PBEsol predicts that InGaAl2Sb4 in Pmm2 has a formation enthalpy of -0.10 eV/atom.